Calculations on Co1 Mn1 Zn2 [P4mm] with PBEsol+DMFT yield a largest lasting moment of a d shell in the paramagnet of 3.012 μB and a largest instantaneous moment of a d shell of 3.303 μB. With DFT-HSE06, we obtain for neutral Au on the Sn site (Au$_{Sn}$) in Au1 Sb1 Sn2 [R$\bar{3}$m] (supercell of 28 atoms) a density of states within about 0.4 eV of the Fermi level of 0.415 states/eV per atom.